When low-density amorphous InGaZnO<sub>4</sub> (5.53 g/cm³) containing one interstitial O<sub>2</sub> molecule (averaged over sites lining the voids) is calculated with HSE06 (relaxed in HSE06) (remark: a learned potential made the glass; not checked against measurements, and a related check on crystals missed), the (0/2−) defect level below the bottom of the conduction band is 0.37 eV, the (0/−) defect level below the bottom of the conduction band is 0.46 eV and the (−/2−) defect level below the bottom of the conduction band is 0.27 eV.